Within r2SCAN+rVV10, the reaction O-H* + SiH3Me → O-SiH2Me* + H2 (first ligand exchange) on OH-functionalized amorphous SiO2 (4.1 groups/nm²) (slab area 1.45 nm² per cell) (remark: one patch of a glass that a learned potential made) is found to have a highest occupied level of the slab (before the step, relative to vacuum) of -8.14 eV, a lowest unoccupied level of the slab (before the step, relative to vacuum) of -1.94 eV and a change in the cell's outward dipole (at the transition state, from the surface before the step) of -0.02 e Å.